compound, space group, case, functional, strain energy per atom [meV atom⁻¹], ⟨σ∥⟩ (tension positive) [GPa]
Hf3TiO8, C2/m, "-2.4% biaxial strain in the (001) plane, other dimensions held", DFT-r2SCAN, 23.83, -13.53